Calculated properties

crystal & space group & experiment & theory & density [g/cm³] & energy above competing phases [meV/atom] & cohesive energy [eV/atom] \\
\hline
Bi2SnTe4 & R-3m & density 7.49 g/cm³ (trigonal, calculated from lattice parameters) & r2SCAN+rVV10 & 7.29 & 0 & 2.93 \\